We ran HSE on β-tin selenide and found that its calculated band gap is 0.5 eV. In the lab, SnSe (orthorhombic, Pnma) shows a band gap of 0.9 eV.
We ran r2SCAN+rVV10, for one domain at 0 K on BaMgS2 (space group Cmc21) and found that its size of the longitudinal piezoelectric coefficient d along c is 17.5 pC/N.
When PtSeO<sub>3</sub> (space group C2/m) is calculated with derived from perturbation theory for the dielectric response (r2SCAN), the birefringence within the layers is 0.172.
We ran r²SCAN on Zr<sub>2</sub>Se<sub>2</sub>S (space group C2/m) and found that its formation energy is -1.7 eV per atom.